Computed values

formula; space group; system; method; atomic volume [Å³ per atom]
skutterudite BaFe4Sb12; -; -; GGA-PBE; 23
orthorhombic ZrNiSi; No. 62; -; GGA-PBE; 15
orthorhombic La2LuAl3O9; No. 65; pressure: 7.5 GPa; GGA-PBE; 10
tetragonal Pb2CGe; No. 115; -; GGA-PBEsol; 24